Formula  Symmetry  Method  Bulk modulus B0 [GPa]
B4 Li1 Y1  No. 65  r2SCAN  149
YTh2H6  Immm  PBEsol  94
Al9 Co3 La2  No. 63  r2SCAN  107
Au2 In1 Li4 Sn1  No. 122  r2SCAN  63